When helium in an interstitial position (He_{i}) in trisodium orthovanadate (Na3VO4) (P-1) is calculated with r2SCAN meta-GGA, the change of the cell's net moment with one He atom added is 0.00 μB.

When Ba3AgCrN3 (P63/m) is calculated with r2SCAN meta-GGA, the formation energy is -0.8 eV/atom.

We ran r2SCAN meta-GGA on Ca4Ta2O9 (P21/c) and found that its formation energy is -3.3 eV/atom.

When Nb5Tl2Te2 (P4/mmm) is calculated with DFT (PBEsol), the mean surface energy of the equilibrium shape is 0.42 J/m², the share of the equilibrium shape on its main form of face is 73 %, the flatness of the equilibrium shape is 5.14, the elongation of the equilibrium shape is 1, the sphericity of the equilibrium shape is 0.59 and the formation energy of a 5 nm particle is -0.048 eV per atom.

We ran r2SCAN meta-GGA on the (010) facet of K3Bi2V3O12 (C2/c) and found that its ionization energy is 5.3 eV.

We ran r2SCAN meta-GGA on the (011) facet of Gd8AgGa7O24 (P21/m) and found that its surface energy is 1.4 J/m2.

When Nb4N5 (P-4m2) is calculated with r2SCAN meta-GGA, the shear modulus is 160 GPa and the Young's modulus is 404 GPa.

When In3GaO6 (Pmmn) is calculated with r2SCAN meta-GGA, the bulk modulus is 180 GPa.

We ran r2SCAN meta-GGA on W7Re2B4C7 (Pmm2) and found that its formation energy is -0.2 eV/atom.

When CsSc3Te5 (C2/m) is calculated with r2SCAN+rVV10, the shear modulus is 20 GPa and the Young's modulus is 51 GPa.

We ran HSE06+D3 on Cs2SnTe3 (C2/m) and found that its net magnetic moment is 0.0 μB/atom.

When Tl2Sr11Zn23O36 (P1) is calculated with HSE06 hybrid DFT, the theoretical band gap with spin-orbit coupling is 2.19 eV and the density is 6.30 g/cm³.

When strontium monoxide (SrO) (P63/mmc) is calculated with r2SCAN meta-GGA, the shear modulus is 54 GPa and the Young's modulus is 136 GPa. Experimentally, SrO (Fm-3m) has a shear modulus of 58.7 GPa and a Young's modulus of 146.9 GPa (240 K, Hill average of single-crystal elastic constants).

We ran HSE06 hybrid DFT on BaIn4O7 (C2/c) and found that its theoretical least direct gap is 3.06 eV and its theoretical band gap with spin-orbit coupling is 3.06 eV.

When Cu2HgGeSe3S (Cm) is calculated with HSE06 hybrid DFT, the net magnetic moment is 0.0 μB/atom.

When the (118) surface of Zn4BeS5 (I-4m2) is calculated with r2SCAN meta-GGA, the surface energy is 0.7 J/m2.

We ran HSE06 hybrid DFT on CsBaCaH3S (P4/nmm) and found that its theoretical band gap is 3.8 eV.

When LaBiMg17O20 (P21/m) is calculated with r2SCAN+U, the density is 4.43 g/cm³ and the energy above competing phases is 39 meV/atom.

We ran r2SCAN+rVV10 on the (201) surface of Ag2Mg7SnTe10 (P2) and found that its surface energy is 0.5 J/m2.

When YAl4N5 (R3m) is calculated with r2SCAN meta-GGA, the theoretical band gap is 2.8 eV.

When Ca2Zr3Ge4 (P41212) is calculated with DFT (PBEsol), the volume is 21 Å³/atom.

We ran r2SCAN meta-GGA on Mn12CP23 (P1) and found that its shear modulus is 112 GPa and its Young's modulus is 259 GPa.

When the (001) facet of SnTe3 (P4/nmm) is calculated with r2SCAN meta-GGA, the surface energy is 0.1 J/m2.

When CsHf12RhZn3Bi4 (Amm2) is calculated with r2SCAN+rVV10, the bulk modulus is 64 GPa.